First-principles data

According to PBEsol, triclinic CsGeS₅Ta (P-1) ((001) biaxial strain, ε = +1.2%) (remark: doubtful) has an electron band mass of 0.52 m₀.
At the r²SCAN level, tetragonal CuGa₂NaTe₄ (I-42m) (remark: doubtful: the gap is so narrow that the bands may be inverted) shows an electron band mass of 0.07 m₀.
According to HSE06+D3(BJ), monoclinic BiS₆SbSc₂ (Cm) (constrained to the Sc₂BiSbSe₆ lattice) has an electron band mass of 0.54 m₀.
At the LDA (VWN) level, monoclinic diantimony trioxide (P2₁/m) (at 8 GPa) shows an electron band mass of 0.58 m₀.
According to rVV10, C12H8AuN5O3 (C2) (-0.75% biaxial strain in the (001) plane) has an electron band mass of 3.45 m₀.
At the GLLB-SC level, tetragonal indium vanadate (I4₁/a) shows an electron band mass of 1.25 m₀.
According to r2SCAN+D3(BJ), monoclinic C₆H₆BFO₂ (P2₁/c) ((010) biaxial strain, ε = -1%) (remark: doubtful) has an electron band mass of 2.84 m₀.
According to r2SCAN+D3(BJ), orthorhombic antimony(III) sulfide ((100) biaxial strain, ε = +0.75%) has an electron band mass of 0.42 m₀.
According to HSE06, alpha-TeO2 (P41212) (+2% biaxial strain in the (001) plane) has an electron band mass of 0.89 m₀.
At the HSE06+D3 level, triclinic C₁₆H₄Br₄N₄ (P-1) (remark: doubtful) shows an electron band mass of 3.57 m₀.
According to LDA, SnTeS4 (P2/m) (+1.5% shear strain between [100] and [010]) has an electron band mass of 0.43 m₀.
According to HSE03, trigonal Li₂Se₂Sr (P-3m1) has an electron band mass of 0.60 m₀.
According to HSE06, trigonal Br₆Ni₂Zn (P-31m) (constrained to the CdNi₂Br₆ lattice) (remark: doubtful) has an electron band mass of 2.06 m₀.
According to HLE16, trigonal Cl₆NiTi (P-31m) (remark: doubtful) has an electron band mass of 4.71 m₀.
According to TASK, monoclinic ordered Ba₀.₅Sr₀.₅O₂ (C2/m) (remark: doubtful) has an electron band mass of 0.73 m₀.
According to r2SCAN+rVV10, orthorhombic CSe (Pnma) (at 1 GPa) has an electron band mass of 0.87 m₀.
At the r²SCAN level, α-mercurous molybdate shows an electron band mass of 0.59 m₀.
At the HSE06 level, 2H-silver aluminum oxide (+6.75% shear deformation between [0001] and [11-20]) shows an electron band mass of 0.51 m₀.
At the r2SCAN+D3(BJ) level, hexagonal boron iodide (P6₃/m) (at 2 GPa) shows an electron band mass of 1.06 m₀.
At the LDA level, orthorhombic ordered Ga₀.₅Al₀.₅N (Pca2₁) shows an electron band mass of 0.26 m₀.
At the r²SCAN level, monoclinic Ba₂SnTe₃ (C2/c) (biaxially strained by +1.5% in the (001) plane, cell otherwise fixed) (remark: doubtful) shows an electron band mass of 0.34 m₀.
At the rVV10 level, NaLiTa2S4 (P-3m1) shows an electron band mass of 0.55 m₀.
At the r2SCAN+D3(BJ) level, triclinic C₇H₇NO₃S (P-1) (remark: doubtful) shows an electron band mass of 2.73 m₀.
According to PBEsol, rhombohedral ordered Ga₀.₅Al₀.₅P (R3m) (constrained to the GaAlAs₂ lattice) has an electron band mass of 0.10 m₀.
According to vdW-DF-cx, monoclinic La₂NiO₆Zn (C2/m) has an electron band mass of 1.18 m₀.
According to r2SCAN+rVV10, triclinic C₂N₂Se₂Sn (P-1) has an electron band mass of 1.19 m₀.
According to r²SCAN, tetragonal Ca₂F₂O₃Ti (P4/nmm) has an electron band mass of 0.90 m₀.
According to LDA, rhombohedral ordered Mg₀.₈Zn₀.₂S (R3m) (uniaxial strain ε = -0.75% along [11-20]) has an electron band mass of 0.23 m₀.
At the MS2 level, orthorhombic NOSb (I2₁2₁2₁) shows an electron band mass of 0.47 m₀.
According to SCAN, monoclinic AlKS₂ (C2) has an electron band mass of 0.39 m₀.
At the AM05 level, orthorhombic O₃PbZn₂ (Immm) (at 5 GPa) shows an electron band mass of 0.90 m₀.
According to HSE06+D3, monoclinic sulphur (C2/c) has an electron band mass of 0.98 m₀.